{"compound": "monoclinic CuNiZn2Ge", "space_group": "P2/c", "system": "2 + 2 superlattice", "method": "MACE-MPA-0 (machine-learned potential)", "arithmetic mean of the Voigt and Reuss shear moduli [GPa]": 41.84, "E_VRH [GPa]": 110.4, "isotropic Poisson ratio (VRH)": 0.320, "longitudinal sound speed in the polycrystalline material [km s⁻¹]": 4.608, "transverse sound velocity v_t of the polycrystalline aggregate [km s⁻¹]": 2.373, "θ_D^el [K]": 324.0}